Simulation summary

When a substitutional chromium impurity at the silicon site (Cr_Si) in 4H-SiC (P63mc) (4H polytype, charge -2, spin 2, on the quasi-cubic site of Si, about C3v symmetry, nucleus: C with 4 Si at 1.86 to 1.90 Å, 4.78 Å from the atom with the most spin, mean of 6 alike) is calculated with DD-PBE0 on HSE06 geometries, the isotropic ¹³C hyperfine coupling a is 3.98 MHz, the axial ¹³C hyperfine coupling b (A∥ = a + 2b) is 0.38 MHz and the net spin on the atom (in its Voronoi cell) is 0.011 electrons.

We ran DD-PBE0 on HSE06 geometries on an arsenic-vacancy complex (As_C–V_C) in cubic diamond (C) (charge 0, spin 1/2, about C2h symmetry, nucleus: C with 4 C at 1.53 to 1.55 Å, 2.44 Å from the atom with the most spin, mean of 4 alike) and found that its isotropic ¹³C hyperfine coupling a is 5.41 MHz, its axial ¹³C hyperfine coupling b (A∥ = a + 2b) is 2.10 MHz and its net spin on the atom (in its Voronoi cell) is 0.013 electrons.